r2SCAN+rVV10 run on a-SiCN:H with 39 at.% H (modeled as Si36N22C28H54), reaction Si-CH3 + HBr → Si-Br + CH4 of one molecule with one Si-CH3 bond, one representative bond, d(Si–C) = 1.87 Å, attacked Si bound to 1 H + 3 C, leaving C to 3 H + 1 Si, angles to the bond at C = 105°, 113°, 114° (remark: this method missed its lab check on reaction energies; the glass is a bond-switching model) finished: reaction energy E_rxn (w.r.t. the isolated molecule and bare glass, by-product outgassed, negative if downhill) = -1.21 eV
HSE06 run on monoclinic ZnGaInO4 (space group P2/m), zinc-on-gallium antisite (Zn_Ga), Ga and Zn ordered in rows, charge +1, spin 1, about Cs symmetry, nucleus: In with 6 O at 2.14 to 2.24 Å, 3.28 Å from the atom with the most spin, mean of 2 alike finished: indium-115 quadrupole coupling constant eQV_zz/h = 153 MHz, asymmetry parameter η = 0.70, integrated spin magnetization in the atom's Voronoi volume = -0.002 electrons, l = 0 projected spin population in the atom's PAW sphere = -0.001 electrons, integrated p spin density inside the atomic PAW sphere = -0.001 electrons
HSE06//r2SCAN+rVV10 run on initially bare HfO2(-111) (monoclinic phase) + 1.5 HF/nm² adsorbed, 1.31 nm² slab cell finished: valence band maximum of the slab relative to vacuum = -7.52 eV, LUMO energy of the slab with respect to the vacuum level = -1.90 eV
GGA-PBEsol run on Y-doped polar orthorhombic HfO2 (Pca2₁) with Y on 12.5% of cation sites and charge-compensating vacancies on 3.12% of O sites, mechanically free, single Hf28Y4O62 SQS, monodomain, long axis as 1, polarization as 3, sign of P taken from the fluorite reference (remark: not checked against measurements) finished: piezoelectric charge coefficient (d33) = -1.0 pm/V, piezoelectric charge coefficient (d31) = 3.2 pm/V, piezoelectric charge coefficient (d32) = -3.6 pm/V, piezoelectric charge coefficient (d15) = 5.6 pm/V, piezoelectric charge coefficient (d24) = 9.5 pm/V, d33,f of a substrate-clamped film along the c axis = -1.30 pm/V
r2SCAN+rVV10 run on α-AlF3(01-12) with one added AlF3 unit, reaction AlH2* + F* + H2(g) → AlH3* + HF(g) at the added Al atom (originally bonded to 5 F), 1.92 nm² cell (remark: not checked against measurements; a state may be metastable) finished: reaction energy of the ligand's uptake = 2.37 eV
PBE0-D3(BJ) run on gas-phase reaction GeH2Et2 → GeHEt2 + H finished: R(Ge-H_LG) in the reactant, LG = leaving group = 1.537 Å, total Wiberg-Mayer bond order to the dissociating ligand = 0.95, relaxed force constant of the bond that breaks = 258 N/m, net Bader charge on the leaving group in the reactant = -0.37 e, electronic dissociation energy to unrelaxed fragments = 360 kJ/mol
LDA run on perovskite BaTiO3 with 2 Y for Ti and 1 O vacancy in 8 formula units, lowest arrangement found, stress-free, space group P1, pseudocubic axes a ≤ b ≤ c, single domain at 0 K and fixed strain (remark: the same calculation in r2SCAN+rVV10 missed its lab check) finished: avg. static dielectric constant κ = 28.7, static dielectric tensor component εaa = 28.7, b-axis static k value = 28.5, static dielectric tensor component εcc = 28.8
r2SCAN + Boltzmann transport with a constant mean free path run on cubic Pt2Li (space group Fd-3m), r²SCAN geometry (remark: this method missed its lab check) finished: 295 K ordinary Hall coeff. (low field, − for electrons, + for holes) = 1.70 ×10⁻¹⁰ m³/C
r2SCAN+rVV10 run on O replacing N at the 180° (10-10) DW in wurtzite-phase AlN, zigzag IDB*, -2% biaxial strain perpendicular to c, q = +1, 92 Å² of wall per defect, moving wall constrained to stay flat (remark: not checked against measurements; uncorrected for its images' field, which can attract the wall) finished: ΔE‡ of the domain-wall step through the defect, easier direction = 3.570 eV, domain-wall step barrier through the defect, harder direction = 3.823 eV, maximum cumulative energy rise as the domain wall passes the defect, easier direction = 3.970 eV, overall DW propagation barrier across the defect site (harder direction) = 4.019 eV
r2SCAN+rVV10//rev-vdW-DF2 run on reaction H2O* + O* → 2 OH* on Si-terminated PtSi(011) (axes b < a < c) (remark: the same calculation in rev-vdW-DF2 missed its lab check; the surface itself rearranges) finished: ETS − EIS, with the reactants adsorbed separately as the initial state = 0.13 eV
harmonic transition-state theory on optB88-vdW//rev-vdW-DF2 run on the reaction Ni(tmeda)* + O* → Ni(CH3N(CH3)CH2CHN(CH3)CH3)* + OH* on Ni(111), tmeda: tetramethylethylenediamine (remark: the same calculation in rev-vdW-DF2 missed its lab check on barriers; a lower minimum lies just before the saddle) finished: base-10 logarithm of the per-site forward rate constant in s⁻¹ at 200 °C and unit coverages = -4.2, base-10 logarithm of the per-site forward rate constant in s⁻¹ at 300 °C and unit coverages = -1.2, base-10 logarithm of the per-site forward rate constant in s⁻¹ at 400 °C and unit coverages = 1.0
harmonic transition-state theory on r2SCAN+rVV10//rev-vdW-DF2 run on CCHCHCHC* → CHCHCHC* + C* on Al-terminated θ-CuAl2(001) (remark: the same calculation in rev-vdW-DF2 missed its lab check on barriers) finished: lg(k_fwd/s⁻¹) at 200 °C = -3.0, lg(k_fwd/s⁻¹) at 300 °C = -0.3, lg(k_fwd/s⁻¹) at 400 °C = 1.7, log10 of the reverse rate constant in s⁻¹ at 300 °C, per site at unit coverages = 5.3